Computed values

According to r2SCAN+rVV10, TeSeO (P2_1) has a formation energy of -0.51 eV/atom.